Calculated properties

With DFT-r2SCAN, we obtain for fcc Cu Σ11 (113)[1-10] symmetric tilt grain boundary containing Hf solute (Cu-site substitution at the loosest site, GB area per solute 0.85 nm²) (remark: this method missed its lab check) a solute binding energy relative to a substitutional site in bulk Cu, negative if bound of -0.39 eV.